m-Hf0.5Zr0.5O2 (P21/c), epitaxially strained to the (011) plane of the polar phase at +1% biaxial strain, in its own lowest-energy orientation, single Hf16Zr16O64 SQS by r²SCAN+rVV10 => density (ρ) 8.038 g/cm³, effective frequency of the polar phonons 332 cm⁻¹
zirconium-doped wurtzite AlN (6.25% of the cation sites) with 2.08% compensating cation vacancies, (0001) film, +3% epitaxial strain, one Al44Zr3N48 SQS supercell by r²SCAN+rVV10 => density (ρ) 3.346 g/cm³, effective frequency of polar phonons polarised perpendicular to c 608 cm⁻¹, effective polar phonon frequency along c 495 cm⁻¹
P21/c ZrO2 co-doped with 3.12% Gd on the cation sublattice and 1.56% F on the anion sublattice, stress-free, Zr31GdO63F SQS supercell, one configuration by r²SCAN+rVV10 => density (ρ) 5.902 g/cm³, effective frequency of the polar phonons 346 cm⁻¹
wurtzite Al0.67Sc0.33N with In on 16.7% of the cation sites, stress-free, one quasi-random Al24Sc16In8N48 cell by r²SCAN+rVV10 => density (ρ) 4.157 g/cm³, effective frequency of polar phonons polarised perpendicular to c 576 cm⁻¹, effective polar phonon frequency along c 475 cm⁻¹
tetragonal (P42/nmc) phase of Hf0.75Zr0.25O2 doped with Sc on 6.25% of cation sites, with 1.56% of the O sites vacant for charge compensation, stress-free, Hf23Zr7Sc2O63 SQS supercell, one configuration by r²SCAN+rVV10 => density (ρ) 9.208 g/cm³, effective frequency of the polar phonons 172 cm⁻¹
Pca2₁ HfO2 with 3.12% Sr on cation sites, compensated by vacancies on 1.56% of O sites, (111) film, 0% epitaxial strain, one Hf31SrO63 SQS supercell by r²SCAN+rVV10 => density (ρ) 10.311 g/cm³, effective frequency of the polar phonons 306 cm⁻¹
solid Co(C14H24N2)(C5H5) (C14H24N2 has SMILES C(C=NC1CCCCC1)=NC1CCCCC1), molecular crystal, space group P-1, 2 formula units per primitive cell by rev-vdW-DF2 => D_calc 1.364 g/cm³, lowest optical phonon frequency ω_opt(Γ) 26 cm⁻¹
Mg/Nb co-substituted wurtzite GaN with cation-site fractions of 16.7% Mg and 8.33% Nb, stress-free, Ga36Mg8Nb4N48 SQS supercell, one configuration by r²SCAN+rVV10 => density (ρ) 5.510 g/cm³, effective frequency of polar phonons polarised perpendicular to c 532 cm⁻¹, effective polar phonon frequency along c 502 cm⁻¹
solid Mo(C8H10)(CO)3 (C8H10 has SMILES Cc1cccc(C)c1), molecular solid in P21/m, primitive cell of 2 formula units, assumed to pack like the corresponding chromium compound by rev-vdW-DF2 => D_calc 1.758 g/cm³, unit cell dimension along the unique axis 12.817 Å, lowest optical phonon frequency ω_opt(Γ) 27 cm⁻¹
Nb,N-codoped polar orthorhombic Hf0.5Zr0.5O2 (Pca2₁) with Nb on 6.25% of cation sites and N on 3.12% of anion sites, stress-free, Hf15Zr15Nb2O62N2 SQS supercell, one configuration by r²SCAN+rVV10 => density (ρ) 8.155 g/cm³, effective frequency of the polar phonons 308 cm⁻¹
tetragonal (P42/nmc) HfO2 with Gd on 3.12% of the cation sites, Sc on 3.12% of the cation sites and compensating vacancies on 1.56% of the O sites, stress-free, one quasi-random Hf30GdScO63 cell by r²SCAN+rVV10 (remark: the tetragonal cell is distorted, and is tetragonal only on average) => density (ρ) 10.243 g/cm³, effective frequency of the polar phonons 219 cm⁻¹
solid Ir(C11H18P)(CO) (C11H18P has SMILES CCP(CC)CCc1cc[cH-]c1), molecular crystal, space group Pna21, 4 formula units per primitive cell, hypothetical packing copied from the Rh analogue by rev-vdW-DF2 => D_calc 2.156 g/cm³, minimum cell length 9.899 Å, median of the three unit-cell edge lengths 10.943 Å, maximum lattice parameter, max(a, b, c) 11.417 Å